Calculated properties

We ran PET-MAD-S 1.6 (machine-learned potential) on In<sub>2</sub>AlSb<sub>2</sub>As in #44 and found that its volume is 30.6 Å³/atom.